r²SCAN gives WOsPt [No. 62] a formation energy from the elements of -0.1 eV per atom.